tetragonal Li2BaAs2 (I4/mmm) by HSEsol => computed E_gap 0.6 eV